- transgranular (lattice) diffusion of Bi in fcc Cu: RPBE (remark: the same calculation in r2SCAN missed its lab check) energy of the substitutional Bi above the most stable state of Bi there 0.00 eV, energy of the pair of substitutional Bi and a vacancy on Cu sites above the most stable state of Bi there 0.49 eV